Computed values

Within HISS, the (110) facet of GdPtSi (I4_1md) (slab thickness = 7.2 Å) is found to have a density of states within about 0.2 eV of the Fermi level of 0.394 states/eV per atom, a spin polarisation near the Fermi level of 17.42 % and a largest spin moment on one atom of 7.144 μB.

Within r2SCAN, the (10-10) surface of BaMo3Se3 (P63/m) (7.7 Å film) is found to have a density of states within about 0.2 eV of the Fermi level of 0.309 states/eV per atom.

Within r²SCAN+SOC, ZnSnSbBi (R3m) is found to have a density of states within about 0.2 eV of the Fermi level of 0.166 states/eV per atom and a mean Fermi velocity of 4.913 10⁵ m/s.

The (100) surface of BaNiGa3 (I4mm) (11.0 Å film) was studied in r2SCAN, where its density of states within about 0.2 eV of the Fermi level equals 0.654 states/eV per atom.

The (110) surface of Pt2Ni3Al5 (P2/m) (5.4 Å film) was studied in HSE06, where its density of states within about 0.2 eV of the Fermi level equals 0.343 states/eV per atom.

Within r²SCAN+SOC, a freestanding sheet of TaWS2Se2 (Cm) (number of layers: 1) is found to have a density of states within about 0.2 eV of the Fermi level of 0.406 states/eV per atom.

A (100)-oriented film of YRu2GeSi (thickness ~8 Å, Fe replacing the outermost Ru atoms) was studied in r2SCAN, where its density of states within about 0.2 eV of the Fermi level equals 0.471 states/eV per atom, its spin polarisation near the Fermi level equals -6.91 % and its largest spin moment on one atom equals 2.773 μB.

Within MS-B86bl, PdPtGe (P4/nmm) is found to have a density of states within about 0.2 eV of the Fermi level of 0.155 states/eV per atom.

The (110) surface of TaRh5Ga4 (P4/mmm) (8.3 Å film) was studied in HSEsol, where its density of states within about 0.2 eV of the Fermi level equals 0.323 states/eV per atom.

Within r2SCAN, the (101) facet of LaRhSb2 (P4/nmm) (slab thickness = 12.0 Å) is found to have a density of states within about 0.2 eV of the Fermi level of 0.549 states/eV per atom.

The (101) surface of Sr2Cu (I4/mcm) (10.3 Å film) was studied in HSE06, where its density of states within about 0.2 eV of the Fermi level equals 0.712 states/eV per atom.

Within r²SCAN+SOC, the (001) facet of TiSbTe (Immm) (slab thickness = 12.9 Å) is found to have a density of states within about 0.2 eV of the Fermi level of 0.620 states/eV per atom.